compound; case; theory; remark; smallest pseudocubic lattice constant [Å]; pseudocubic lattice parameter b_pc, with a_pc ≤ b_pc ≤ c_pc [Å]; pseudocubic long-axis length [Å]
orthorhombic Pca2₁ HfO2; in-plane lattice fixed to the polar phase's (011) plane at +2% biaxial strain, most stable orientation of this phase; PBEsol; not checked against measurements; 5.023; 5.060; 5.333
Y/Ta-codoped Hf0.5Zr0.5O2 in the antipolar Pbca phase, 12.5 cation% Y and 12.5 cation% Ta; stress-free, Hf12Zr12Y4Ta4O64 SQS supercell, one configuration; PBEsol; not checked against measurements; 5.024; 5.079; 5.239
antipolar Pbca phase of ZrO2 with 3.12% of the cations replaced by Y, another 3.12% by Sc and 1.56% of the O atoms removed for charge compensation; stress-free, Zr30YScO63 SQS supercell, one configuration; PBEsol; not checked against measurements; 5.033; 5.091; 5.249
antipolar o-ZrO2 (Pbca) with Si substituted at 6.25% of the cation sites; -2% biaxial strain relative to the polar phase's (001) plane, lowest-energy orientation for this phase, one Zr30Si2O64 SQS cell; r2SCAN+rVV10; not checked against measurements; 4.948; 5.113; 5.200